First-principles data

Calculations on orthorhombic Ni2 Ti3 V1 in Pmma with DFT (r2SCAN) yield a net magnetic moment μ of 0.00 μB per atom.

With DFT (r2SCAN), we obtain for Ba2MgPt4Ga3 in P-4m2 an E$_{form}$ of -0.86 eV atom⁻¹.